Ag<sub>2</sub>Al [P4/nmm], (100) slab, 5.7 Å film by HSE06 (remark: doubtful: it includes the strain energy of another functional's geometry) -> γ<sub>surf</sub> 0.8 J m-2
Nb<sub>5</sub>Ru<sub>6</sub>Pt [Immm], (001) slab, 12.7 Å film by HISS (remark: doubtful: it includes the strain energy of another functional's geometry) -> γ<sub>surf</sub> 3.0 J m-2
Sr2PtZn [P21/m], (010) surface, 8.8 Å film by r2SCAN+SOC (remark: doubtful: it includes the strain energy of another functional's geometry) -> γ<sub>surf</sub> 0.7 J m-2
YGeBi [Cmcm], (001) slab, 8.3 Å film by HSE06 (remark: doubtful: it includes the strain energy of another functional's geometry) -> γ<sub>surf</sub> 0.7 J m-2
Mn<sub>3</sub>Rh<sub>2</sub>Pt [P-3m1], (10-10) slab, 3.7 Å film by PET-OMat-S (machine-learned potential) -> γ<sub>surf</sub> 2.0 J m-2
BaAu<sub>2</sub>SiSe<sub>4</sub> [I222], (001) slab, 8.2 Å film by PET-OMAD-S (machine-learned potential) -> γ<sub>surf</sub> 0.2 J m-2
Zr<sub>2</sub>Ti<sub>3</sub>Ge<sub>4</sub> [P2<sub>1</sub>/c], (010) slab, 6.9 Å film by PET-OMat-S (machine-learned potential) -> γ<sub>surf</sub> 1.9 J m-2
PdTl<sub>2</sub>Br<sub>2</sub>Cl<sub>4</sub> [I4/mmm], (100) slab, 10.4 Å film by vdW-DF-C09 (remark: doubtful: it includes the strain energy of another functional's geometry) -> γ<sub>surf</sub> 0.3 J m-2
Zr<sub>3</sub>Ir<sub>2</sub>PdAl<sub>3</sub> [P-62m], (10-10) slab, 6.2 Å film by HISS (remark: doubtful: it includes the strain energy of another functional's geometry) -> γ<sub>surf</sub> 2.4 J m-2
Np<sub>2</sub>Pd<sub>2</sub>In [P4/mbm], (100) slab, 7.5 Å film by PBEsol (remark: not the ground state) -> γ<sub>surf</sub> 1.5 J m-2
NaAlSe<sub>2</sub> [I4/mcm], (100) slab, 11.3 Å film by r2SCAN+D3(BJ)-ATM -> γ<sub>surf</sub> 0.3 J m-2
BaCuSn [C2/m], (110) surface, 8.3 Å film by HSE06 (remark: doubtful: it includes the strain energy of another functional's geometry) -> γ<sub>surf</sub> 0.8 J m-2
TiNbAu [P4/nmm], (001) slab, 9.2 Å film by HSE06 (remark: doubtful: it includes the strain energy of another functional's geometry) -> γ<sub>surf</sub> 1.5 J m-2
Sr2ZnWO6 [I4/m], (100) surface, 8.3 Å film by HSE12s (remark: doubtful: it includes the strain energy of another functional's geometry) -> γ<sub>surf</sub> 1.2 J m-2
CuZnAs [P-3m1], (0001) slab, 7.2 Å film by WC (remark: doubtful: it includes the strain energy of another functional's geometry) -> γ<sub>surf</sub> 0.5 J m-2
Na<sub>2</sub>TlPS<sub>4</sub> [I-42m], (100) slab, 3.5 Å film by PBEsol -> γ<sub>surf</sub> 0.3 J m-2
PdNi<sub>4</sub> [C2/m], (100) slab, 10.8 Å film by r2SCAN (remark: doubtful: it includes the strain energy of another functional's geometry) -> γ<sub>surf</sub> 2.0 J m-2
Ni<sub>8</sub>SnAs<sub>2</sub> [P-1], (100) slab, 4.1 Å film by HSE06 (remark: doubtful: it includes the strain energy of another functional's geometry) -> γ<sub>surf</sub> 1.5 J m-2
HfTi<sub>2</sub>N<sub>2</sub> [Immm], (100) slab, 4.6 Å film by HSE06 (remark: doubtful: it includes the strain energy of another functional's geometry) -> γ<sub>surf</sub> 3.0 J m-2
TiNiSi [P-62m], (10-10) slab, 5.2 Å film by PBEsol -> γ<sub>surf</sub> 2.9 J m-2
AgAlTe<sub>2</sub> [Pmn2<sub>1</sub>], (100) slab, 8.8 Å film by r2SCAN -> γ<sub>surf</sub> 0.2 J m-2
HfTaC2 [P4/nmm], (110) surface, 11.3 Å film by r2SCAN+SOC (remark: doubtful: it includes the strain energy of another functional's geometry) -> γ<sub>surf</sub> 1.7 J m-2
Pt<sub>3</sub>AuSb<sub>8</sub> [R-3], (0001) slab, 7.5 Å film by r2SCAN+SOC (remark: doubtful: it includes the strain energy of another functional's geometry) -> γ<sub>surf</sub> 1.2 J m-2
MgPdAu<sub>6</sub> [I4/mmm], (100) slab, 10.0 Å film by EAM (force field) -> γ<sub>surf</sub> 1.0 J m-2